α-cristobalite SiO2(101) with 2.4 OSiMe3 and 2.4 OH per nm², surface O atom (bonded to Si, and to Hf of the adsorbate; 3.3 Å below the adsorbate-free surface's top heavy atom) beside the adsorbed product of the step O-H* + HfCl4 → O-HfCl3* + HCl, coverage 0.61 per nm² by r2SCAN+rVV10 (remark: one of several forms of this termination; the product may have lower forms) -> bond length d(O-Si) 1.63 angstrom, O(surface)-Hf(adsorbate) bond distance 1.91 angstrom